Tb7MnI12 in R-3 / r2SCAN+rVV10 (remark: without LO-TO splitting) / highest zone-center phonon frequency: 219 cm⁻¹